Computed values

At the HSE06 level, Lu_Hf-Lu_Hf in monoclinic HfO2 (space group P21/c) (remark: the host may rearrange around Lu_Hf–Lu_Hf(0)) shows a metastable transition level above valence band (0/-1) of 1.48 eV and a metastable transition level below conduction band (0/-1) of 4.20 eV.